Sr3Ir2O7 [Ccce], neutral iridium monovacancy, supercell of 48 atoms by r2SCAN+rVV10 (remark: doubtful) -> N(E) within ~0.4 eV of E_F 0.591 states/eV per atom
ordered Ta0.5Nb0.5Co2 [F-43m], neutral cobalt-on-tantalum antisite, supercell of 24 atoms by DFT (PBE) -> N(E) within ~0.4 eV of E_F 1.423 states/eV per atom, spin polarization near E_F -16.24 %, largest local spin magnetic moment μ_spin 1.144 μB
LaRhSi3 [I4mm], palladium substituting for rhodium, 20% Pd doping by DFT (PBEsol) -> N(E) within ~0.4 eV of E_F 0.338 states/eV per atom
Ru3Pt [Imm2], neutral ruthenium-on-platinum antisite, supercell of 36 atoms by DFT (PBEsol) -> N(E) within ~0.4 eV of E_F 1.041 states/eV per atom